Simulation summary

[r²SCAN+rVV10] Tl₄SiS₄ (Cc): rms vibrational amplitude of Tl in the a direction at 298 K = 0.192 Å, √⟨u_b²⟩ of Tl at 298 K = 0.180 Å, rms vibrational amplitude of thallium in the c direction at 298 K = 0.200 Å, rms vibrational amplitude of Si in the a direction at 298 K = 0.140 Å, √⟨u_b²⟩ of Si at 298 K = 0.145 Å, rms vibrational amplitude of silicon in the c direction at 298 K = 0.131 Å
[r²SCAN+U] barium nickel fluoride (Cmc2₁): rms vibrational amplitude of Ba in the a direction at 298 K = 0.080 Å, √⟨u_b²⟩ of Ba at 298 K = 0.137 Å, rms vibrational amplitude of barium in the c direction at 298 K = 0.112 Å, rms vibrational amplitude of Ni in the a direction at 298 K = 0.081 Å, √⟨u_b²⟩ of Ni at 298 K = 0.085 Å, rms vibrational amplitude of nickel in the c direction at 298 K = 0.081 Å
[DFT-r2SCAN] KAgO (I4/mmm): rms vibrational amplitude of potassium in the c direction at 298 K = 0.126 Å, u_rms,⊥c(K, 298 K) = 0.134 Å, rms vibrational amplitude of silver in the c direction at 298 K = 0.137 Å, u_rms,⊥c(Ag, 298 K) = 0.119 Å, rms vibrational amplitude of oxygen in the c direction at 298 K = 0.140 Å, u_rms,⊥c(O, 298 K) = 0.117 Å
[DFT-r2SCAN] Ag2MgTiS4 (I-4): rms vibrational amplitude of silver in the c direction at 298 K = 0.196 Å, u_rms,⊥c(Ag, 298 K) = 0.185 Å, rms vibrational amplitude of magnesium in the c direction at 298 K = 0.140 Å, u_rms,⊥c(Mg, 298 K) = 0.141 Å, rms vibrational amplitude of titanium in the c direction at 298 K = 0.111 Å, u_rms,⊥c(Ti, 298 K) = 0.113 Å
[DFT-r2SCAN] BaGd₂ZnO₅ (Pnma): rms vibrational amplitude of Ba in the a direction at 298 K = 0.090 Å, √⟨u_b²⟩ of Ba at 298 K = 0.088 Å, rms vibrational amplitude of barium in the c direction at 298 K = 0.098 Å, rms vibrational amplitude of Gd in the a direction at 298 K = 0.062 Å, √⟨u_b²⟩ of Gd at 298 K = 0.065 Å, rms vibrational amplitude of gadolinium in the c direction at 298 K = 0.065 Å
[r²SCAN+rVV10] Ag₅In₂Cl₁₂ (C2/m): rms vibrational amplitude of Ag in the a direction at 298 K = 0.231 Å, √⟨u_b²⟩ of Ag at 298 K = 0.143 Å, rms vibrational amplitude of silver in the c direction at 298 K = 0.205 Å, rms vibrational amplitude of In in the a direction at 298 K = 0.164 Å, √⟨u_b²⟩ of In at 298 K = 0.125 Å, rms vibrational amplitude of indium in the c direction at 298 K = 0.148 Å
[r²SCAN+rVV10] Ba₄Gd₂Cd₃S₁₀ (Cmc2₁): rms vibrational amplitude of Cd in the a direction at 298 K = 0.108 Å, √⟨u_b²⟩ of Cd at 298 K = 0.144 Å, rms vibrational amplitude of cadmium in the c direction at 298 K = 0.118 Å, rms vibrational amplitude of S in the a direction at 298 K = 0.097 Å, √⟨u_b²⟩ of S at 298 K = 0.106 Å, rms vibrational amplitude of sulfur in the c direction at 298 K = 0.106 Å
[r²SCAN+U] Cs₂CoSiO₄ (Cmc2₁): rms vibrational amplitude of Si in the a direction at 298 K = 0.087 Å, √⟨u_b²⟩ of Si at 298 K = 0.121 Å, rms vibrational amplitude of silicon in the c direction at 298 K = 0.101 Å, rms vibrational amplitude of O in the a direction at 298 K = 0.120 Å, √⟨u_b²⟩ of O at 298 K = 0.146 Å, rms vibrational amplitude of oxygen in the c direction at 298 K = 0.126 Å
[r²SCAN+U] Al₄Cr₂O₉ (P3̄c1): rms vibrational amplitude of aluminum in the c direction at 298 K = 0.055 Å, u_rms,⊥c(Al, 298 K) = 0.054 Å, rms vibrational amplitude of chromium in the c direction at 298 K = 0.050 Å, u_rms,⊥c(Cr, 298 K) = 0.048 Å, rms vibrational amplitude of oxygen in the c direction at 298 K = 0.060 Å, u_rms,⊥c(O, 298 K) = 0.057 Å
[DFT-r2SCAN] beta-Ba₃Y(BO₃)₃: rms vibrational amplitude of oxygen in the c direction at 298 K = 0.095 Å, u_rms,⊥c(O, 298 K) = 0.105 Å
[DFT-r2SCAN] ZnInGaS₄ (I4̄): rms vibrational amplitude of sulfur in the c direction at 298 K = 0.105 Å, u_rms,⊥c(S, 298 K) = 0.104 Å
[DFT-r2SCAN] La₂TiO₅ (Pnma): rms vibrational amplitude of O in the a direction at 298 K = 0.092 Å, √⟨u_b²⟩ of O at 298 K = 0.081 Å, rms vibrational amplitude of oxygen in the c direction at 298 K = 0.103 Å
[DFT-r2SCAN] CuAl3As2Se2 (P-4m2): rms vibrational amplitude of copper in the c direction at 298 K = 0.134 Å, u_rms,⊥c(Cu, 298 K) = 0.129 Å, rms vibrational amplitude of aluminum in the c direction at 298 K = 0.096 Å, u_rms,⊥c(Al, 298 K) = 0.093 Å, rms vibrational amplitude of arsenic in the c direction at 298 K = 0.090 Å, u_rms,⊥c(As, 298 K) = 0.086 Å
[DFT-r2SCAN] Er3Ag3Ga8 (Immm): rms vibrational amplitude of Ga in the a direction at 298 K = 0.086 Å, √⟨u_b²⟩ of Ga at 298 K = 0.090 Å, rms vibrational amplitude of gallium in the c direction at 298 K = 0.102 Å
[r²SCAN+rVV10] magnesium tungstate (C2/c): rms vibrational amplitude of O in the a direction at 298 K = 0.082 Å, √⟨u_b²⟩ of O at 298 K = 0.091 Å, rms vibrational amplitude of oxygen in the c direction at 298 K = 0.085 Å
[DFT-r2SCAN] MgGa2GeN4 (I-42m): rms vibrational amplitude of nitrogen in the c direction at 298 K = 0.065 Å, u_rms,⊥c(N, 298 K) = 0.063 Å
[DFT-r2SCAN] AsPO5 (P212121): rms vibrational amplitude of O in the a direction at 298 K = 0.079 Å, √⟨u_b²⟩ of O at 298 K = 0.073 Å, rms vibrational amplitude of oxygen in the c direction at 298 K = 0.079 Å
[r²SCAN+U] BaFe₂(PO₄)₂ (P1): rms vibrational amplitude of P in the a direction at 298 K = 0.067 Å, √⟨u_b²⟩ of P at 298 K = 0.067 Å, rms vibrational amplitude of phosphorus in the c direction at 298 K = 0.078 Å, rms vibrational amplitude of O in the a direction at 298 K = 0.087 Å, √⟨u_b²⟩ of O at 298 K = 0.087 Å, rms vibrational amplitude of oxygen in the c direction at 298 K = 0.099 Å
[DFT-r2SCAN] Ag2MgSnS4 (I-4): rms vibrational amplitude of sulfur in the c direction at 298 K = 0.135 Å, u_rms,⊥c(S, 298 K) = 0.126 Å
[DFT-r2SCAN] CaMg₂Se₃ (Immm): rms vibrational amplitude of Se in the a direction at 298 K = 0.092 Å, √⟨u_b²⟩ of Se at 298 K = 0.096 Å, rms vibrational amplitude of selenium in the c direction at 298 K = 0.090 Å
[r²SCAN+rVV10] Ba₂H₂Se (P3̄m1): rms vibrational amplitude of barium in the c direction at 298 K = 0.103 Å, u_rms,⊥c(Ba, 298 K) = 0.107 Å, rms vibrational amplitude of hydrogen in the c direction at 298 K = 0.172 Å, u_rms,⊥c(H, 298 K) = 0.186 Å, rms vibrational amplitude of selenium in the c direction at 298 K = 0.109 Å, u_rms,⊥c(Se, 298 K) = 0.109 Å
[DFT-r2SCAN] weberite calcium pyroantimonate: rms vibrational amplitude of O in the a direction at 298 K = 0.077 Å, √⟨u_b²⟩ of O at 298 K = 0.091 Å, rms vibrational amplitude of oxygen in the c direction at 298 K = 0.081 Å
[DFT-r2SCAN] SrAlSiN₃ (P2₁): rms vibrational amplitude of Si in the a direction at 298 K = 0.052 Å, √⟨u_b²⟩ of Si at 298 K = 0.052 Å, rms vibrational amplitude of silicon in the c direction at 298 K = 0.054 Å, rms vibrational amplitude of N in the a direction at 298 K = 0.071 Å, √⟨u_b²⟩ of N at 298 K = 0.065 Å, rms vibrational amplitude of nitrogen in the c direction at 298 K = 0.070 Å
[DFT-r2SCAN] Ba₄Ir₃TaO₁₂ (R3̄m): rms vibrational amplitude of oxygen in the c direction at 298 K = 0.085 Å, u_rms,⊥c(O, 298 K) = 0.086 Å